Na2PdO2 in Immm, Ca substitutional on Na | r2SCAN with HSE06 band edges (remark: further charges may be stable) | transition level above valence band (+1/0): 1.93 eV | transition level below conduction band (+1/0): 1.18 eV